Simulation summary

With DFT-PBE, we obtain for WC-type MoP (-3% uniaxial strain along [11-20], other dimensions held) a lowest optical phonon at the zone centre (negative if imaginary) of 409.3 cm⁻¹.
Calculations on RuCuAl2 (P4/mmm) with DFT-PBE yield a lowest optical phonon at the zone centre (negative if imaginary) of 135.3 cm⁻¹.
Calculations on a freestanding sheet of Pt1 S2 with GFN1-xTB (tight binding) yield a lowest optical phonon at the zone centre (negative if imaginary) of 252.7 cm⁻¹.
With SevenNet-0 (machine-learned potential), we obtain for C1 O1 V2 (P-6m2) (remark: doubtful: it relaxed to a cell whose proportions differ from the given one's by over 8%) a lowest optical phonon at the zone centre (negative if imaginary) of -301.9 cm⁻¹.
With optB86b-vdW, we obtain for NiAs-type TiAs (+1.6% biaxial strain in the (0001) plane) a lowest optical phonon at the zone centre (negative if imaginary) of 186.3 cm⁻¹.
Calculations on Ba2 Bi1 O6 Ta1 (I4/m) (+2.4% uniaxial strain along [001], other dimensions held) with DFT-r2SCAN yield a lowest optical phonon at the zone centre (negative if imaginary) of -40.92 cm⁻¹.
With DFT-r2SCAN, we obtain for Ag1 Lu2 Tl1 (Fm-3m) (at 1.5 GPa) (remark: doubtful: the pseudopotential, basis or grid may have caused an error) a lowest optical phonon at the zone centre (negative if imaginary) of 69.11 cm⁻¹.
Calculations on ordered Ge0.75Si0.25 (P3m1) (+0.75% biaxial strain in the (0001) plane) with DFT-r2SCAN yield a lowest optical phonon at the zone centre (negative if imaginary) of 53.71 cm⁻¹.
Calculations on Ag1 Al1 Co1 (I4mm) (+1.5% biaxial strain in the (001) plane) with MACE-MPA-0 (machine-learned potential) yield a lowest optical phonon at the zone centre (negative if imaginary) of 104.8 cm⁻¹.
Calculations on Ge5 Si1 (P3m1) (at 1 GPa) with Tersoff (force field) yield a lowest optical phonon at the zone centre (negative if imaginary) of 94.09 cm⁻¹.
With PBE+D3(BJ), we obtain for As3 Sb1 (Pm) a lowest optical phonon at the zone centre (negative if imaginary) of 62.74 cm⁻¹.
With GFN1-xTB (tight binding), we obtain for InGaAlAs3 (P3m1) a lowest optical phonon at the zone centre (negative if imaginary) of 13.88 cm⁻¹.
Calculations on cubic SrTiO3 (Pm-3m) (-3% uniaxial strain along [001]) with DFT (LDA) yield a lowest optical phonon at the zone centre (negative if imaginary) of -137.1 cm⁻¹ and a mean electronic relative permittivity of 6.293. Experimentally, unstrained SrTiO3 (Pm-3m) has an electronic permittivity of 6.2 (square of refractive index).
With PET-OMAD-S (machine-learned potential), we obtain for CaCu5-type SrCu5 (P6/mmm) (-1% biaxial strain in the (0001) plane) a lowest optical phonon at the zone centre (negative if imaginary) of 74.73 cm⁻¹.
With PET-MAD-S 1.6 (machine-learned potential), we obtain for As1 Ga1 In1 Sb1 (Pmm2) (+3% biaxial strain in the (001) plane, other dimensions held) a lowest optical phonon at the zone centre (negative if imaginary) of 60.47 cm⁻¹.
With PET-OMat-S (machine-learned potential), we obtain for hexagonal close-packed Zr a lowest optical phonon at the zone centre (negative if imaginary) of 59.00 cm⁻¹.